crystal	symmetry	system	theory	remark	result
gas-phase reaction YF2 → YF + F	-	-	CCSD(T)//PBE0-D3(BJ)	not checked against measurements	bond dissociation enthalpy at 298 K 594.7 kJ/mol
diamond cubic Si	Fd-3m	Ge on Si's site next to interstitial Fe, charge +1, spin 3/2, about Cs symmetry, nucleus: Si with 4 Si at 2.35 to 2.39 Å and 1 Fe at 2.78 Å, 2.78 Å from the atom with the most spin, mean of 2 alike	HSE06	-	net spin on the atom (in its Voronoi cell) -0.018 electrons; net s spin on the atom (in its PAW sphere) 0.001 electrons; net p spin on the atom (in its PAW sphere) -0.010 electrons; net d spin on the atom (in its PAW sphere) 0.002 electrons